First-principles data

crystal	symmetry	system	theory	remark	result
LiPbLuF6	P-6	-	PBE0	-	magnetization M 0.00 μ_B/atom
FeBe4Si	F-43m	-	r2SCAN	-	D_calc 4.06 g/cm^3; E_hull (compound itself excluded from the hull) -33 meV/atom; cohesive energy (E_coh) 4.25 eV per atom
BaTa2O6	P-31m	gap: HSE06, wavelength: 589, thickness: 500	an independent-particle absorption spectrum (r2SCAN, shifted to HSE06's gap)	-	calculated energy of the absorption threshold above the fundamental gap 0.26 eV; polarization anisotropy of the absorption onset 0.04 eV; abs. coeff. (589 nm) 0.00 per μm; photovoltaic efficiency limit for an absorber thickness of 500 nm 0.0 %; index of refraction at 589 nm 1.95; optical anisotropy Δn (589 nm) 0.066
LiSn4S8	P-3m1	-	r2SCAN	-	magnetization M 0.00 μ_B/atom
Tl2SiCl6	Fm-3m	-	r2SCAN	-	atomic volume 25.7 A^3/atom
Re3Al	Fm-3m	-	r2SCAN	-	D_calc 16.87 g/cm^3; E_hull (compound itself excluded from the hull) 170 meV/atom; cohesive energy (E_coh) 6.61 eV per atom; DOS at E_F 0.75 per eV per atom
K3Cu4S8	Imm2	-	r2SCAN	-	D_calc 2.29 g/cm^3; E_hull (compound itself excluded from the hull) 152 meV/atom; cohesive energy (E_coh) 3.27 eV per atom; DOS at E_F 0.16 per eV per atom
DyCu3Mn4O12	Im-3	-	r2SCAN	4f levels left out	calculated bandgap energy 0.00 eV
NaLaBiFeO6	P2_1	-	r2SCAN+U	-	magnetization M 0.00 μ_B/atom
N3S4Cl	P2_1/m	-	r2SCAN+D4	-	lattice energy (E_latt) 118.0 kJ mol⁻¹
FeCoB	P6222	-	r2SCAN	-	formation energy -0.22 eV per atom
MgCuGe	Pnma	-	r2SCAN	-	D_calc 5.55 g/cm^3; E_hull (compound itself excluded from the hull) 33 meV/atom; cohesive energy (E_coh) 3.33 eV per atom; DOS at E_F 0.31 per eV per atom